We ran r2SCAN on Ce3CuSi2 in Pnma and found that its density ρ is 6.70 g/cm^3, its energy relative to competing phases is 25 meV per atom, its cohesive energy per atom is 4.76 eV atom⁻¹ and its N(E$_{F}$) is 1.07 per eV per atom.

When the (0001) face of Co$_{3}$Ru$_{4}$ in R$\bar{3}$m, #166 is calculated with r2SCAN, the specific surface energy is 2.3 J/m2.

Measurements on AgInTe2 (I-42d) find a cohesive energy of 2.68 eV per atom (mass spectrometry). Measurements on AgInTe2 (chalcopyrite, I-42d) find a density of 6.08 g/cm³. When AgInTe$_{2}$ in P$\bar{4}$m2, #115 is calculated with r2SCAN+rVV10, the density ρ is 5.94 g/cm^3, the energy relative to competing phases is 10 meV per atom and the cohesive energy per atom is 3.02 eV atom⁻¹.

We ran r2SCAN+rVV10 on MnRb2H6 in Fm-3m (face: (3 3 1)) and found that its area-weighted mean surface energy from the Wulff construction is 0.19 J/m2, its flatness of the equilibrium crystal habit is 1, its Wulff shape elongation is 1 and its formation energy of a 5 nm nanoparticle is -0.191 eV atom⁻¹.

When Ca$_{2}$TiPt$_{7}$As$_{2}$P in I$\bar{4}$m2, #119 is calculated with r2SCAN, the total magnetic moment per atom is 0.0 μB per atom.

When CaFeF5 in P21/c is calculated with r2SCAN+U, the rigidity modulus is 29 GPa and the Young's modulus is 74 GPa.

We ran r2SCAN on Na$_{3}$CuCl$_{4}$ in Pmn2$_{1}$, #31 and found that its rigidity modulus is 3 GPa and its Young's modulus is 9 GPa.

We ran r2SCANh on Sr$_{16}$MnGe$_{15}$O$_{48}$ in Fm$\bar{3}$m, #225 (remark: the magnetic order is undecided) and found that its total magnetic moment per atom is 0.0 μB per atom.

When Pb8Zr7NbO24 in Pm-3m is calculated with r2SCANh, the ΔE$_{f}$ is -2.6 eV atom⁻¹.

When the (311) surface of C15 YFe2 in Fd-3m is calculated with r2SCAN+rVV10, the specific surface energy is 1.7 J/m2.

We ran r2SCAN, against HSE06's band edges on P on S's site in Ag2Al2Se3S in C2 and found that its acceptor transition level relative to the valence band maximum is 1.22 eV and its deepest defect level measured from the nearest band edge is 1.22 eV.

We ran r2SCAN+rVV10 on Sc$_{5}$Hf$_{5}$Si$_{6}$ in Amm2, #38 and found that its bulk modulus B$_{0}$ is 112 GPa.

When the (21-32) surface of Hf5Al3C in P63/mcm is calculated with r2SCAN, the specific surface energy is 2.1 J/m2.

We ran HSE06 on Sc2Ti2O7 in C2/m and found that its total magnetic moment per atom is 0.0 μB per atom.

We ran r2SCAN on ZnIn$_{2}$SnP$_{4}$ in I$\bar{4}$, #82 and found that its rigidity modulus is 39 GPa and its Young's modulus is 98 GPa.

We ran r2SCAN on the (40-1) surface of NiZr2S4 in C2/m and found that its work function is 4.8 eV.

When LiMgCuAl in F$\bar{4}$3m, #216 is calculated with RPA on RPBE's orbitals, for r2SCAN's lowest face, the surface energy γ (RPA) is 1.06 J/m2.

When kesterite Ag$_{2}$ZnSiSe$_{4}$ is calculated with HSE06+D3, the volume is 23 A^3/atom.

As measured, AgI (F-43m) has a band gap of 2.8 eV (zincblende). We ran HSE06 on AgI in F$\bar{4}$3m, #216 and found that its calculated E$_{g}$^dir is 2.50 eV and its calculated electronic band gap E$_{g}$ with SOC included is 2.22 eV.

We ran r2SCAN on the (110) surface of Fe3Pd5 in Cmmm and found that its specific surface energy is 1.8 J/m2.

We ran r2SCAN+rVV10 on the (103) face of CaNi$_{2}$As$_{2}$ in I4/mmm, #139 (non-spin-polarized) and found that its work function is 4.1 eV.

When the (0001) face of palmierite-type Ba$_{3}$(PO$_{4}$)$_{2}$ is calculated with r2SCAN, the specific surface energy is 0.4 J/m2.

When HoSc$_{2}$Fe$_{9}$ in R$\bar{3}$m, #166 is calculated with r2SCAN, the volume is 15 A^3/atom.

When ordered In$_{0.25}$Al$_{0.75}$As in P$\bar{4}$3m, #215 is calculated with derived from a search for surface states (r2SCAN), the bulk bandgap retention at the surface with a semilocal functional is 73 %.

Experimentally, MgF2 (rutile, P42/mnm) has an electronic permittivity of 1.9. When MgF2 in Pbca is calculated with r2SCAN, the r2SCAN electronic dielectric constant is 2.02.

We ran r2SCAN on Ba3SrMo4O16 in P1 and found that its position of the hole polaron level relative to the valence band edge is 2.11 eV and its self-trapping energy E$_{ST}$ of a hole is 0.702 eV.

When ZrFe3Ge2 in Pmmn is calculated with r2SCAN, the density ρ is 7.61 g/cm^3, the energy relative to competing phases is 55 meV per atom, the cohesive energy per atom is 4.87 eV atom⁻¹ and the N(E$_{F}$) is 0.50 per eV per atom.

We ran HSE06 on Ba8SrAu4RuO16 in Cm and found that its calculated band gap is 1.7 eV.

We ran r2SCAN on La$_{2}$MgRuO$_{6}$ in R$\bar{3}$, #148 and found that its volume is 12 A^3/atom.

We ran r2SCAN on MnZn$_{2}$ in I4$_{1}$/amd, #141 and found that its rigidity modulus is 50 GPa and its Young's modulus is 127 GPa.

When K$_{2}$Mg(CO$_{3}$)$_{2}$ in R$\bar{3}$m, #166 is calculated with HSE06, the calculated E$_{g}$^dir is 6.17 eV.

When Ag$_{24}$S$_{8}$BrF$_{7}$ in R3, #146 is calculated with evGW0 from r2SCAN, the minimum direct band gap (evGW0) is 1.96 eV.